First-principles data

With GGA-PBEsol, we obtain for the (100) surface of Ru3Ga (I4/mmm) (7.4 Å film) a density of states within about 0.2 eV of the Fermi level of 1.424 states/eV per atom.
Calculations on a two-dimensional crystal of indium monotelluride (R3m) (3 layers thick) with PBE+D3(BJ) (remark: doubtful) yield an ionization energy of 4.8 eV.